Computed values

Formula	Symmetry	System	Functional	Remark	Unrelaxed defect formation energy [eV]	ΔM$_{net}$ [μ_B]
epsilon-Cu3Sn	Pmmn	neutral Sn vacancy, Sn-rich	r²SCAN	ends as Cu on Sn's site beside a vacancy of Cu	1.87	0.0